Simulation summary

amorphous Zn57Mg28W8Ga7 oxide | r2SCAN with HSE06's shift (remark: a learned potential made the glass) | RI at 633 nm 1.959
amorphous Si$_{54}$H$_{46}$ (at.%, mass density 1.704 g cm⁻³) | r2SCAN with HSE06's shift (remark: a learned potential made the glass; this method failed a lab check: refractive index) | RI at 633 nm 2.842
amorphous (SnO$_2$)$_{0.61}$(GeO$_2$)$_{0.26}$(In$_2$O$_3$)$_{0.13}$ | r2SCAN with HSE06's shift (remark: a learned potential made the glass) | RI at 633 nm 2.017
amorphous (SnO$_2$)$_{0.81}$(In$_2$O$_3$)$_{0.19}$ | r2SCAN with HSE06's shift (remark: a learned potential made the glass) | RI at 633 nm 2.096
amorphous Si66N34 at 2.445 g/cm³ | r2SCAN with HSE06's shift (remark: a learned potential made the glass; this method failed a lab check: refractive index) | RI at 633 nm 3.186
amorphous In59Hf30Sn11 oxide | r2SCAN with HSE06's shift (remark: a learned potential made the glass) | RI at 633 nm 2.076
amorphous In40Ga32Sn28 oxide | r2SCAN with HSE06's shift (remark: a learned potential made the glass) | RI at 633 nm 2.044
amorphous (In$_2$O$_3$)$_{0.73}$(Ga$_2$O$_3$)$_{0.27}$ | r2SCAN with HSE06's shift (remark: a learned potential made the glass) | RI at 633 nm 2.080
amorphous (In$_2$O$_3$)$_{0.351}$(ZnO)$_{0.649}$ | r2SCAN with HSE06's shift (remark: a learned potential made the glass) | RI at 633 nm 2.170
amorphous (SnO$_2$)$_{0.794}$(ZnO)$_{0.148}$(In$_2$O$_3$)$_{0.058}$ | r2SCAN with HSE06's shift (remark: a learned potential made the glass) | RI at 633 nm 2.092
amorphous (In$_2$O$_3$)$_{0.587}$(SnO$_2$)$_{0.317}$(SiO$_2$)$_{0.095}$ | r2SCAN with HSE06's shift (remark: a learned potential made the glass) | RI at 633 nm 2.101
amorphous Si$_{64}$C$_{36}$ (at.%, mass density 2.618 g cm⁻³) | r2SCAN with HSE06's shift (remark: a learned potential made the glass; this method failed a lab check: refractive index) | RI at 633 nm 3.480